Calculated properties

SnHgPt6 [No. 166] | SevenNet-l3i5 (machine-learned potential) | lowest q = 0 optical phonon frequency ν_opt (minus sign if imaginary) 38.32 cm-1
ScLaO3 [No. 140] | SevenNet-0 (machine-learned potential) | lowest q = 0 optical phonon frequency ν_opt (minus sign if imaginary) -172.8 cm-1